When Ba2CoGa [R3m] is calculated with PBEsol, the elastic constant C33 is 20.39 GPa, the elastic constant C44 is 2.37 GPa, the VRH Poisson's ratio is 0.409, the polycrystalline P-wave velocity is 2.092 km s⁻¹, the aggregate shear-wave velocity VS is 0.822 km s⁻¹ and the ΘD (elastic) is 86.34 K.
When As2C2HfTa3 [P3m1] is calculated with PBEsol, the elastic constant C33 is 388.2 GPa, the elastic constant C44 is 189.9 GPa, the VRH Poisson's ratio is 0.239, the polycrystalline P-wave velocity is 5.622 km s⁻¹, the aggregate shear-wave velocity VS is 3.293 km s⁻¹ and the ΘD (elastic) is 448.5 K.
We ran PBEsol on BInP2 [R3m] and found that its elastic constant C33 is 243.1 GPa, its elastic constant C44 is 41.24 GPa, its VRH Poisson's ratio is 0.288, its Vickers hardness predicted by an empirical model is 6.449 GPa, its polycrystalline P-wave velocity is 5.731 km s⁻¹ and its aggregate shear-wave velocity VS is 3.129 km s⁻¹.
We ran PBEsol on Ta2WMoC4 [P3m1] and found that its elastic constant C33 is 777.5 GPa, its elastic constant C44 is 199.0 GPa, its VRH Poisson's ratio is 0.266, its polycrystalline P-wave velocity is 6.729 km s⁻¹, its aggregate shear-wave velocity VS is 3.801 km s⁻¹ and its ΘD (elastic) is 568.8 K.
When Ge2P2Te5 [P-3m1] is calculated with rVV10, the elastic constant C33 is 48.76 GPa, the elastic constant C44 is 32.04 GPa and the VRH Poisson's ratio is 0.231.
We ran PBEsol on LaPdPt2Si2 [P-3m1] and found that its elastic constant C33 is 183.2 GPa, its elastic constant C44 is 55.84 GPa, its direction-averaged Drude plasma frequency is 4.692 eV, its Drude ħω_p (ab-plane component) is 5.601 eV, its Drude plasma energy ħω_p along the c axis is 1.823 eV and its product of resistivity and electron mean free path, averaged over directions is 16.47 10⁻¹⁶ Ω m².
When InN2SSc4 [P-6m2] is calculated with PBEsol, the elastic constant C33 is 239.2 GPa, the elastic constant C44 is 83.37 GPa, the VRH Poisson's ratio is 0.221, the polycrystalline P-wave velocity is 7.046 km s⁻¹, the aggregate shear-wave velocity VS is 4.216 km s⁻¹ and the ΘD (elastic) is 558.6 K.
When BaRuRhP2 [I-4m2] is calculated with PBEsol, the elastic constant C33 is 120.5 GPa, the elastic constant C44 is 35.23 GPa, the VRH Poisson's ratio is 0.264, the polycrystalline P-wave velocity is 5.041 km s⁻¹, the aggregate shear-wave velocity VS is 2.856 km s⁻¹ and the ΘD (elastic) is 352.5 K.